Simulation summary

| Crystal | Space group | measured | Functional | Remark | Result |
|---|---|---|---|---|---|
| SrGaGeH | P3m1, trigonal | - | DFT-r2SCAN | - | electronic dielectric constant 13.4; ionic dielectric constant 5.97; index of refraction (n) 3.66; double refraction 0.727; electronic zero-frequency reflectivity R(0) 0.326; electronic polarizability α_e 14.7 Å³ per formula unit |
| BaTi5O11 | P21/c | - | DFT-HSE06 | - | electronic dielectric constant 4.91; index of refraction (n) 2.22; double refraction 0.064; electronic zero-frequency reflectivity R(0) 0.143; electronic polarizability α_e 27.2 Å³ per formula unit |
| Cu2TiF8 | C2/m | - | r²SCAN and HSE06 | - | electronic dielectric constant 2.57; ionic dielectric constant 5.69; index of refraction (n) 1.60; double refraction 0.081; electronic zero-frequency reflectivity R(0) 0.053; electronic polarizability α_e 10.6 Å³ per formula unit |
| InSb2S4Cl | C2/m | - | r²SCAN and r²SCAN+rVV10 | - | electronic dielectric constant 8.55; ionic dielectric constant 31.7; index of refraction (n) 2.92; double refraction 0.750; electronic zero-frequency reflectivity R(0) 0.240; electronic polarizability α_e 33.3 Å³ per formula unit |
| CaHfO3 | R-3c, rhombohedral | - | DFT-r2SCAN | has imaginary modes | electronic dielectric constant 4.06; index of refraction (n) 2.02; double refraction 0.041; electronic zero-frequency reflectivity R(0) 0.113; electronic polarizability α_e 7.80 Å³ per formula unit; wavenumber of the highest-lying longitudinal polar phonon 734 cm-1 |
| BiGaGeO5 | C2/c, monoclinic | - | DFT-HSE06 | - | electronic dielectric constant 4.38; index of refraction (n) 2.09; double refraction 0.062; electronic zero-frequency reflectivity R(0) 0.125; electronic polarizability α_e 12.4 Å³ per formula unit |
| CsPbPS4 | Pnma, orthorhombic | - | DFT-HSE06 | - | electronic dielectric constant 4.79; index of refraction (n) 2.19; double refraction 0.298; electronic zero-frequency reflectivity R(0) 0.139; electronic polarizability α_e 25.7 Å³ per formula unit |
| ScGeNbO6 | P42nm | - | DFT-HSE06 | - | electronic dielectric constant 4.54; index of refraction (n) 2.13; double refraction 0.107; electronic zero-frequency reflectivity R(0) 0.130; electronic polarizability α_e 12.8 Å³ per formula unit |
| ZnZr(SO4)3 | R3c | - | DFT-HSE06 | - | electronic dielectric constant 2.54; index of refraction (n) 1.59; double refraction 0.020; electronic zero-frequency reflectivity R(0) 0.052; electronic polarizability α_e 20.2 Å³ per formula unit |
| AgCrGeSe3 | Cmcm, orthorhombic | - | r²SCAN and PBEsol+U | has imaginary modes | electronic dielectric constant 17.6; index of refraction (n) 4.20; double refraction 0.616; electronic zero-frequency reflectivity R(0) 0.379; electronic polarizability α_e 26.7 Å³ per formula unit; wavenumber of the highest-lying longitudinal polar phonon 286 cm-1 |
| K3B6O10Br | R3m, rhombohedral | size of the birefringence = 0.046 (single crystal, at 1064 nm) | DFT-r2SCAN | - | electronic dielectric constant 2.49; ionic dielectric constant 2.56; index of refraction (n) 1.58; double refraction 0.046; electronic zero-frequency reflectivity R(0) 0.050; electronic polarizability α_e 20.7 Å³ per formula unit |
| MnCr2SnO6 | R3, rhombohedral | - | r²SCAN+U and HSE06 | - | electronic dielectric constant 4.67; ionic dielectric constant 7.06; index of refraction (n) 2.16; double refraction 0.023; electronic zero-frequency reflectivity R(0) 0.135; electronic polarizability α_e 14.1 Å³ per formula unit |
| RbEu(SO4)2 | C2/c, monoclinic | - | DFT-HSE06 | - | electronic dielectric constant 2.61; index of refraction (n) 1.62; double refraction 0.126; electronic zero-frequency reflectivity R(0) 0.055; electronic polarizability α_e 14.2 Å³ per formula unit |
| BaCu2CrS4 | I222, orthorhombic | - | DFT-HSE06 | - | electronic dielectric constant 6.77; index of refraction (n) 2.60; double refraction 0.274; electronic zero-frequency reflectivity R(0) 0.198; electronic polarizability α_e 28.4 Å³ per formula unit |
| Sr(OH)2·H2O | Pmc21, orthorhombic | - | DFT-HSE06 | - | electronic dielectric constant 2.53; index of refraction (n) 1.59; double refraction 0.044; electronic zero-frequency reflectivity R(0) 0.052; electronic polarizability α_e 5.91 Å³ per formula unit |
| BaCaV2O7 | Pnma, orthorhombic | - | DFT-r2SCAN | - | electronic dielectric constant 3.44; ionic dielectric constant 9.23; index of refraction (n) 1.86; double refraction 0.051; electronic zero-frequency reflectivity R(0) 0.090; electronic polarizability α_e 17.8 Å³ per formula unit |